First-principles data

PBEsol ΔSCF on r2SCAN+rVV10 geometries gives a C atom (bonded to H, 2 C and Ru, and to Mo of the surface; C-C 1.42 to 1.51 Å, C-Ru 2.23 Å, C-surface Mo 2.19 Å) of intact adsorbed (benzene)(1,3-cyclohexadiene)ruthenium on bare Mo(110) (coverage 0.89 per nm²) (remark: not checked against measurements; partly dissociated, with a bond stretched by over 18%) a core-level C 1s binding-energy shift (relative to C bonded to H, 2 C and Ru in gaseous Ru(C6H6)(chd), 1.42, 1.43 and 2.13 Å from its heavy neighbours, after adding the adsorbate-free surface's work function) of -0.17 eV.

r2SCAN ΔSCF on r2SCAN+rVV10 geometries gives a C atom (bonded to O and Co, and to Si of the surface) of intact adsorbed Co(CO)3(NO) on bare (100)-oriented silicon surface with asymmetric dimers in a primitive (2×2) pattern (surface coverage 0.85 nm⁻²) (remark: not checked against measurements; less sure, as electrons probably drifted into a level that the hole pulls down) a C 1s CLS vs. gaseous Co(CO)3(NO) (C site bonded to O and Co) of -2.70 eV and a final-state (screening) part of the C 1s shift (relative to C bonded to O and Co in gaseous Co(CO)3(NO)) of -2.75 eV.

PBEsol ΔSCF on r2SCAN+rVV10 geometries predicts that a C atom (bonded to 3 F and C; C-F 1.35 Å, C-C 1.52 Å) of intact adsorbed hexafluoroacetylacetone (enol) on adsorbate-free Ru (0001) facet (surface coverage 0.99 nm⁻²) (remark: not checked against measurements) has a core-level C 1s binding-energy shift (relative to C bonded to 3 F and C in gaseous Hhfac, 1.32, 1.34, 1.35 and 1.54 Å from its heavy neighbours, after adding the adsorbate-free surface's work function) of -2.48 eV.

PBEsol ΔSCF on r2SCAN+rVV10 geometries predicts that a C atom (in a molecule with no bond to the surface; bonded to 2 O and C) of intact adsorbed acetic acid on SiO2(101) (α-cristobalite, OSiMe3: 2.4 nm⁻², OH: 2.4 nm⁻²) (surface coverage 0.61 nm⁻²) (remark: not checked against measurements; one of several forms of this termination; at best metastable, as a reacted form is lower; less sure, as electrons probably drifted into a level that the hole pulls down) has a C 1s BE shift (reference: C attached to C and 2 O in AcOH vapor) of -1.10 eV.

r2SCAN ΔSCF predicts that a defect pair of a C-on-Al substitution and a C-on-Al substitution in corundum (Al2O3) (charge -2, atom: C with 1 C at 1.31 Å and 2 O at 1.32 to 1.42 Å, part of the defect) (remark: such values missed their lab check; less sure, as charge may have moved towards the hole) has a C 1s XPS chemical shift vs. C on the Al site (q = +1) of -5.66 eV and a final-state relaxation contribution to the C 1s BE shift (reference: C on the Al sublattice at charge +1) of -0.14 eV.

RPBE ΔSCF on r2SCAN+rVV10 geometries gives a C atom (bonded to H and 2 C; one of 4 alike) of intact adsorbed benzotriazole on clean TiN(100) slab (surface coverage 0.86 nm⁻²) (remark: not checked against measurements) a core-level C 1s binding-energy shift (relative to C bonded to H and 2 C in gaseous benzotriazole, 1.38 and 1.40 Å from its heavy neighbours, after adding the adsorbate-free surface's work function) of -3.33 eV.

r2SCAN ΔSCF on r2SCAN+rVV10 geometries gives a C atom (in C2F3O2; bonded to 3 F and C) of the adsorbed product of the step OH* + CF3COOH → O2CCF3* + H2O on hydroxylated (-111) surface of monoclinic HfO2 with 2.3 terminal and 2.3 bridging OH groups per nm² (surface coverage 0.76 nm⁻²) (remark: not checked against measurements; the product may have lower forms) a C 1s BE shift (reference: C attached to C and 3 F in CF3COOH vapor) of -1.52 eV, an initial-state C 1s binding energy shift with respect to C bound to 3 F and another C in gaseous CF3COOH of -0.36 eV and a core-hole screening contribution to the C 1s binding energy shift with respect to C bound to 3 F and another C in gaseous CF3COOH of -1.16 eV.

PBEsol ΔSCF on r2SCAN+rVV10 geometries gives a C atom (in CH3O3S; bonded to 3 H and S) of the adsorbed product of the step OH* + MeSO3H → O3SMe* + H2O on hydroxylated monoclinic ZrO2(-111), with 4.5 bridging OH per nm² (coverage 0.75 per nm²) (remark: not checked against measurements; the product may have lower forms) an E_B(C 1s) − E_B(C 1s, C bonded to 3 H and S in gas-phase MeSO3H) of -1.07 eV.

RPBE ΔSCF on r2SCAN+rVV10 geometries gives a C atom (in C8H21N2Si; bonded to 3 H and C; one of 4 alike) of reacted SiH2(NEt2)2 (split into C8H21N2Si (on Co and Si) and H (on Co)) on CoSi2(111) (bare, Si-Co-Si termination) (surface coverage 0.91 nm⁻²) (remark: not checked against measurements; other products may be lower; the hole is probably overscreened in this small cell) a core-level C 1s binding-energy shift (relative to C bonded to 3 H and C in gaseous SiH2(NEt2)2, after adding the adsorbate-free surface's work function) of 0.11 eV.

RPBE ΔSCF on r2SCAN+rVV10 geometries predicts that a C atom (bonded to 3 H and C; one of 3 alike) of intact adsorbed (2,4-dimethylpentadienyl)(ethylcyclopentadienyl)ruthenium on bare W(110) (coverage 0.88 per nm²) (remark: not checked against measurements; partly dissociated, with a bond stretched by over 18%) has a core-level C 1s binding-energy shift (relative to C bonded to 3 H and C in gaseous Ru(EtCp)(dmpd), 1.50 Å from its heavy neighbour, after adding the adsorbate-free surface's work function) of -0.48 eV.

r2SCAN ΔSCF on r2SCAN+rVV10 geometries predicts that a C atom (in CO; bonded to O, and to Ir of the surface; one of 2 alike) of reacted Cr(CO)6 (split into C4CrO4 (on Ir) and 2 × CO (on Ir)) on adsorbate-free Ir (111) facet (surface coverage 0.98 nm⁻²) (remark: not checked against measurements; other products may be lower) has a binding-energy shift ΔE_b of the C 1s photoemission peak after adding the work function of the surface without adsorbates, taking C attached to O and Cr in gas-phase Cr(CO)6 as zero of -1.86 eV, an initial-state part of the C 1s shift (relative to C bonded to O and Cr in gaseous Cr(CO)6, after adding the adsorbate-free surface's work function) of 0.57 eV and a final-state (screening) part of the C 1s shift (relative to C bonded to O and Cr in gaseous Cr(CO)6, after adding the adsorbate-free surface's work function) of -2.43 eV.

r2SCAN ΔSCF on r2SCAN+rVV10 geometries gives a C atom (in CH3; bonded to 3 H, and to Al and 2 Ni of the surface) of reacted InMe3 (split into C2H6In (on Al and Ni) and CH3 (on Al and Ni)) on clean NiAl(110) slab (surface coverage 1.08 nm⁻²) (remark: not checked against measurements; other products may be lower) a shift in carbon 1s binding energy from that of carbon bonded to 3 H and In in trimethylindium vapour, on adding the work function of the surface without the adsorbate of -0.50 eV, an initial-state part of the C 1s shift (relative to C bonded to 3 H and In in gaseous InMe3, after adding the adsorbate-free surface's work function) of 2.21 eV and a final-state (screening) part of the C 1s shift (relative to C bonded to 3 H and In in gaseous InMe3, after adding the adsorbate-free surface's work function) of -2.71 eV.